Computed values

1. high quartz (SiO2), uniaxially strained by +4.5% along [1-100]: LDA CBM effective mass 0.53 m₀; vs observed: SiO2 (amorphous): electron mass = 0.5 m_e (film, tunnelling effective mass, thermally grown thin oxide, Fowler-Nordheim tunnelling)
2. Cd6TeS2Se3 in C2, monoclinic: PBEsol hole effective mass (harmonic mean over directions) 0.169 m₀